DFT results

We ran PBEsol on TaKRb2O8 (space group I-42m) and found that its static permittivity is 9.6.
When a (010)-oriented AuLiAsCl surface (space group Pmmn) (d_slab = 14.3 Å) is calculated with PBE (remark: doubtful: it includes the strain energy of another functional's geometry), the surface energy is 0.37 J/m2.
We ran PBEsol on the (010) surface of orthorhombic PtSi (space group Pnma) (7.2 Å film) and found that its work function is 4.94 eV. In experiments on PtSi (Pnma), the work function is 4.97 eV.
When a (010)-oriented SnGeSi surface (space group Cm) (8.4 Å layer with hydrogen surface passivation) is calculated with HSE06, the calculated band gap is 1.77 eV.